amorphous indium zinc oxide with an atomic In:Zn ratio of 1:2, Zn atom (bonded to 4 O; to 5 O without the defect; 2.17 Å from the defect) at an O vacancy (charge 0; the missing O was bonded to 1 In and 3 Zn; nearest metals Zn at 1.6 Å, In at 1.6 Å, Zn at 2.2 Å, Zn at 2.8 Å and In at 3.3 Å)
functional: DFT (r2SCAN)
remark: not checked against measurements; a learned potential made the glass; it may ionize in a larger cell; with the core hole its sign may differ
Zn 1s binding energy shift in the initial-state approximation, relative to the Zn mean in the pristine film: 0.45 eV
initial-state Zn 1s core-level binding energy shift relative to the same atom in the defect-free structure: 0.29 eV

decomposition SiCl₃OCH(CH₃)₂* → CH₃CH(CH₃)O* + SiCl₃* on Si/Ti-terminated C54-structured TiSi₂(131) (axes a < b < c)
functional: harmonic transition-state theory on rev-vdW-DF2
remark: this method missed its lab check on barriers; the path may rise further; a lower path, on which other bonds change too, may exist; only an estimate, as no saddle converged; further bonds break past the saddle
log10 of the forward rate coefficient in s⁻¹ at 200 °C: 2.6
log10 of the forward rate coefficient in s⁻¹ at 300 °C: 4.1
log10 of the forward rate coefficient in s⁻¹ at 400 °C: 5.3
lg(k_rev/s⁻¹) at 300 °C, site-normalised, unit coverages: -13.0
log10 of the reactive sticking probability at 300 °C: -3.8

Fe_4 cluster supported on a MoTe₂ monolayer, lowest form found, unreacted with the surface
functional: DFT (PBEsol)
remark: the same calculation in r2SCAN+rVV10 missed its lab check; rests on an intact structure that is metastable against reacting with the surface; a cluster changed between flat and heaped in this method; the flat form isn't level
energy per atom above the bulk-metal reference: 2.33 eV
binding energy per atom relative to free atoms (positive = bound): 3.33 eV
reaction energy for dissociation into adsorbed fragments of 2 and 2 atoms: 0.35 eV

anatase TiO₂ supercell of 16 formula units with 1 Y substituting for Ti and 1 Cl for O, lowest arrangement found, stress-free
functional: r²SCAN+rVV10
remark: this method missed its lab check; the rutile cell can't hold a distortion that may lower it; these methods wrongly put other TiO2 phases below rutile
energy with the rutile phase taken as zero: 38.7 meV per formula unit

initially bare c-TaN(100), with 7.8 N per nm² each exchanged for 3 F, reaction N(surface) + 3/2 F2(g) → 3 F(surface) + 1/2 N2(g), 0.77 nm² cell
functional: r²SCAN+rVV10
remark: not checked against measurements; a rebuilt layer, which a real surface needn't reach; r2SCAN+rVV10's magnetism here may be an artefact; the slab may be too thin; the starting surface has a lower form
integral reaction energy at this coverage, averaged from zero coverage: -11.70 eV

one adsorbed Fe atom on an Rh(110) substrate
functional: RPBE
remark: the same calculation in r2SCAN+rVV10 missed its lab check on metal adatoms
energy change on adsorbing an isolated atom on the surface (negative if bound): -4.199 eV

reaction Ru(C6H6)(chd)* → Ru(cyclo[CH2CHCHCHCHCH])(C6H6)* + H* on Ru(10-15) precovered with 5.9 O per nm², 1.69 nm² cell, chd: 1,3-cyclohexadiene
functional: RPBE//rev-vdW-DF2
remark: the barrier may be far too high, as the path may not begin at the reactant's lowest pose; the layer rearranges into a higher form than its reference, and a lower one may exist; the search may have missed a lower arrangement of the layer; the barrier may be too low, as DFT didn't follow the whole path; the clean surface's value is doubtful
TS energy shift, covered minus clean surface, gas-referenced: 0.80 eV

wurtzite GaN (P63mc), Mn on Ga's site next to a vacancy of Ga, charge +1, spin 2, about C1 symmetry, nucleus: Ga with 4 N at 1.92 to 1.95 Å, 5.57 Å from the atom with the most spin
functional: PBEsol on HSE06 geometries
remark: a state with opposed spins is lower; the ground state is unsure; the isotropic part lacks core polarization
Fermi contact term for ⁶⁹Ga: -20.2 MHz
anisotropic part (A∥ − a_iso)/2 of the ⁶⁹Ga hyperfine interaction: -0.32 MHz

reaction [Au(C₃H₄N₂)(OH)] + C₃H₃N₂⁻ ⇌ [Au(C₃H₃N₂)₂]⁻ + H₂O in aqueous solution, ligand, in any protonation state: imidazole
functional: r²SCAN-D4/SMD//B3LYP-D4 with no outer waters
remark: the same calculation in ωB97M-V/SMD missed its lab check; the method's mean absolute error on like measurements is 10.1 log units
lg K for complex formation at 25 °C: 10.3

a single Ti adatom on bare TiN(111), ending in Ti
functional: transition-state theory on RPBE with rev-vdW-DF2's prefactor
remark: the same calculation in r2SCAN+rVV10 missed its lab check on barriers; the program warned about an electronic state; the slab's magnetism may be an artefact
site-to-site jump frequency per path along the easiest direction at 25 °C: 5e+10 s⁻¹
site-to-site jump frequency per path along the easiest direction at 100 °C: 1.1e+11 s⁻¹

reaction CoCp(CO)2* → Co(CO)2* + (Cp)* on Si-terminated CoSi2(111) precovered with 6.1 Co per nm², 1.49 nm² cell
functional: harmonic transition-state theory on RPBE//rev-vdW-DF2
remark: an adsorbed state may be short-lived; it may split as it lands; may be too fast, as any rise to the separated fragments isn't counted; DFT didn't follow the whole path
log10 of the forward rate coefficient in s⁻¹ at 200 °C: 6.2
log10 of the forward rate coefficient in s⁻¹ at 300 °C: 7.5
log10 of the forward rate coefficient in s⁻¹ at 400 °C: 8.5

gaseous GeMe2Br, name: bromodimethylgermanium
functional: G0W0@ωB97X-D3(BJ)//ωB97X-D3(BJ)
remark: not checked against measurements
BE of occupied level 1 (levels counted from the highest, degeneracies grouped): 8.1 eV
BE of occupied level 2 (levels counted from the highest, degeneracies grouped): 10.2 eV
BE of occupied level 3 (levels counted from the highest, degeneracies grouped): 10.5 eV
BE of occupied level 4 (levels counted from the highest, degeneracies grouped): 10.8 eV
BE of occupied level 5 (levels counted from the highest, degeneracies grouped): 11.4 eV
BE of occupied level 6 (levels counted from the highest, degeneracies grouped): 11.5 eV

orthorhombic RhSi (Pnma, no. 62), vacancy-assisted hafnium migration, on Rh's site, paired with a vacancy of Rh, axes b < a < c
functional: PBEsol on r²SCAN geometries
remark: not checked against measurements; an upper bound; activation energies built on it missed their lab check
energy barrier for migration parallel to [010]: 2.95 eV
upper-bound migration barrier for diffusion in the (001) plane: 3.16 eV
upper-bound activation energy for migration in three dimensions: 3.83 eV
highest transition-state energy among the impurity hops, referenced to the ground-state impurity–vacancy complex: 1.90 eV

splitting of adsorbed SiCl₂ into adsorbed SiCl and one chlorine adatom on the silicon-terminated (210) face of HfSi (axis lengths b < c < a)
functional: harmonic transition-state theory on RPBE//rev-vdW-DF2
log10 of the forward rate coefficient in s⁻¹ at 200 °C: 11.7
log10 of the forward rate coefficient in s⁻¹ at 300 °C: 11.9
log10 of the forward rate coefficient in s⁻¹ at 400 °C: 12.0
lg(k_rev/s⁻¹) at 300 °C, site-normalised, unit coverages: 8.1
log10 of the reactive sticking probability at 300 °C: 0.0

dissociation of adsorbed Al(CH₃)₂Cl into adsorbed Al(CH₃)Cl and CH₃ on Al-terminated Al₃Ta(110) with 5.7 preadsorbed I atoms per nm², 1.4 nm² cell
functional: r²SCAN+rVV10//rev-vdW-DF2
remark: the same calculation in rev-vdW-DF2 missed its lab check on clean surfaces' barriers; the surface itself rearranges; the saddle is mainly another motion than the bond's breaking
transition-state energy relative to the gas-phase reactant: -0.44 eV

cubic GaAs, gallium–oxygen complex (Ga_As–O_As), charge 0, spin 1/2, about C1 symmetry, nucleus: Ga with 3 As at 2.46 to 2.50 Å and 1 Ga at 2.49 Å, 2.49 Å from the atom with the most spin
functional: DD-PBE0 on HSE06 geometries
∫(ρ↑ − ρ↓) dV over the atom's Voronoi cell: 0.081 electrons

O diffusion along the Σ11 (113)[1-10] symmetric tilt grain boundary in fcc Ag
functional: DFT (PBEsol)
remark: the same calculation in r2SCAN missed its lab check
migration activation energy E_m of the O interstitial along [11̄0]: 0.81 eV
migration activation energy E_m of the O interstitial along [332̄]: 0.86 eV

gaseous Zn(iPr)2, name: diisopropylzinc
functional: G0W0@ωB97X-D3(BJ)//ωB97X-D3(BJ)
remark: not checked against measurements
BE of occupied level 14 (levels counted from the highest, degeneracies grouped): 22.0 eV
BE of occupied level 15 (levels counted from the highest, degeneracies grouped): 24.3 eV

monoclinic ZrO₂, nitrogen atom occupying an oxygen lattice site (N_O), on the O site with 4 Zr neighbours at a mean 2.21 Å, net spin 1 μB at charge 0 and 0 μB at charge -1, in a metastable form at charge 0
functional: hybrid DFT (HSE06)
remark: one charge is never the lowest (negative U); such values missed their lab check
FWHM at 0 K of the luminescence from electron capture by a centre of charge 0: 0.57 eV

N on O's site with added H near the interface of amorphous HfO2 on amorphous In2O3, 5.5 Å into the amorphous In2O3 from interface 1
functional: TASK
remark: one site in one model; a metastable level in HSE06; the glass itself may hold the carrier; the passivant doesn't stay bonded at the defect; its depth differs with its charge; the same calculation in HSE06 missed its lab check
(+1/0) charge transition level above the VBM of amorphous In₂O₃: 0.58 eV

amorphous SiO2 with 4.1 OH per nm², reaction O-H* + O-Al(OiPr)2* → (O)2Al(OiPr)* + iPrOH (later ligand exchange; following O-H* + Al(OiPr)3 → O-Al(OiPr)2* + iPrOH; the grafted Al is bonded to one O and one OH of the surface), 1.45 nm² cell
functional: RPBE//r²SCAN+rVV10
remark: r2SCAN+rVV10 missed its lab check on barriers; one patch of a glass that a learned potential made
activation energy: 0.09 eV
activation barrier for the reverse reaction, starting from the adsorbed products: 0.28 eV
overall activation energy (maximum energy increase from any state to any later state, including desorption): 1.29 eV

interstitial H near the interface of Si₃N₄ on the polar faces of GaN, 2.7 Å into the amorphous Si3N4 from interface 1, the Ga face, (0001), of GaN against Si3N4, bonded to 1 N at charge +2, bonded to 1 Si at charge -1
functional: TASK
remark: one site in one model; one charge is only metastable; the defect moves or rebonds away from this site; the same calculation in HSE06 missed its lab check
(+2/+1) charge transition level above the VBM of GaN: -0.81 eV

amorphous 1:1:4 indium-gallium-zinc oxide, O atom (neighbours Zn at 1.93 Å (which has 4 O), Zn at 1.99 Å (4 O), Zn at 2.00 Å (4 O), Zn at 2.05 Å (4 O)), defect-free, quenched sample 6, 1 eV broadening, energy scale calibrated to ZnO's measured peak
functional: LAK with a full core hole on r²SCAN geometries
remark: such values missed their lab check; a learned potential made the glass
O K-edge absorption onset at a cross section of 0.25 Mb: 532.30 eV
intensity-weighted mean energy of the O K-edge absorption (528–548 eV): 538.41 eV
location of the 1st of 2 maxima in the O K-edge absorption cross-section: 536.2 eV
position of the 2nd of 2 oxygen K-edge absorption peaks: 542.7 eV

hydroxylated α-Al₂O₃(0001) (15.3 bridging OH/nm²), band of the antisymmetric deformation of CH3 bonded to C (mixed with the scissor of CH2 bonded to two C; 2 modes per cell) at the reacting site after the step O-H* + Si(nPr)Cl3 → O-Si(nPr)Cl2* + HCl, 1.4 nm² cell
functional: DFT (PBEsol)
remark: not checked against measurements; the product may have lower forms
absolute IR intensity A per cell (E-field perpendicular to the surface): 8.6 km/mol